When CdTe (F-43m, #216) (under uniaxial tension along [111], all other stress components relaxed) is calculated with DFT (r2SCAN), the shortest Cd-Te distance (among the unstrained crystal's neighbours, at the highest stress) is 2.86 Å and the longest Cd-Te distance (among the unstrained crystal's neighbours, at the highest stress) is 3.19 Å.